Computed values

bare (0001) β-Si₃N₄, N atom (bonded to 2 C and Ta; one of 3 alike) of intact adsorbed Ta(NMe2)5, areal coverage of 0.67 per square nanometer / HSE06 ΔSCF on r2SCAN+rVV10 geometries (remark: its lab check passed, but had no case like this; the surface is metastable, as it has a lower form; at best metastable, as a reacted form is lower) / EB(N 1s) (adsorbate-free surface E_vac = 0, calibrated to one experimental line) 404.15 eV / N 1s chemical shift referenced to the substrate's own N 1s line 1.49 eV
bare monoclinic HfO2(-111), N atom (in C4H13N2Si; bonded to 2 C and Si, and to Hf of the surface; one of 2 alike) of the adsorbed product of the step SiH(NMe2)3 → SiH(NMe2)2* + NMe2*, coverage 0.76 per nm² / r2SCAN ΔSCF on r2SCAN+rVV10 geometries (remark: its lab check passed, but had no case like this; the product may have lower forms) / EB(N 1s) (adsorbate-free surface E_vac = 0, calibrated to one experimental line) 404.95 eV
amorphous SiO2 with 4.1 F per nm², N atom (bonded to 2 C and Hf; one of 3 alike) of intact adsorbed Hf(NEtMe)4, coverage 0.69 per nm² / PBEsol ΔSCF on r2SCAN+rVV10 geometries (remark: its lab check passed, but had no case like this; one small patch, and a learned potential made the glass; the surface is metastable, as it has a lower form) / EB(N 1s) (adsorbate-free surface E_vac = 0, calibrated to one experimental line) 403.51 eV